First-principles data

- reaction chd* → cyclo[CH2CHCHCHCHCH]* + H* on N/Ti-terminated TiN(100), chd: 1,3-cyclohexadiene: harmonic transition-state theory on RPBE//rev-vdW-DF2 (remark: the reactant is unbound in this method, so this means little) 200 °C forward rate constant, log10(k/s⁻¹) 1.5, 300 °C forward rate constant, log10(k/s⁻¹) 3.4, 400 °C forward rate constant, log10(k/s⁻¹) 4.8
- gas-phase reaction Ni(allyl)Cp + BH$_3$ → NiHCp + BH$_2$CH$_2$CHCH$_2$: CCSD(T)//ωB97X-D3(BJ) (remark: not checked against measurements; a large T1 diagnostic) ΔH$_{rxn}$ at 298 K 148.9 kJ/mol
- a free-standing (111) film of 2 cation layers cut from polar orthorhombic (Pca21) Hf0.5Zr0.5O2, polar axis c, Hf and Zr in alternate planes, with 4 × (O replaced by 2 F) on each face per 45 Å² cell: r2SCAN+rVV10 (remark: not checked against measurements; it may have no barrier to the lower form; only metastable) mean bond length of F bound to 1 cation (at the polarization's negative face) 1.88 Å, mean Bader charge of F bound to 1 cation (at the polarization's negative face) -0.64 e, mean bond distance from F to its 2 nearest-neighbor cations at the surface the polarization points away from 2.08 angstrom, mean QTAIM charge of F coordinated by 2 cations at the negative-polarization surface -0.72 e, mean bond distance from F to its 3 nearest-neighbor cations at the surface the polarization points away from 2.20 angstrom, mean QTAIM charge of F coordinated by 3 cations at the negative-polarization surface -0.77 e
- InGaZnO4 in P2/m, Sn on Ga's site next to interstitial H, with its cations ordered, net spin 1 μB at charge +1 and 0 μB at charge 0, in a metastable form at charge +1: DFT-HSE06 (remark: one charge is never the lowest (negative U); the pair isn't bound at some charges; such values missed their lab check) structural relaxation energy of the q = +1 state from the atomic positions of the q = 0 state 1.11 eV, structural relaxation energy of the q = 0 state from the atomic positions of the q = +1 state 1.61 eV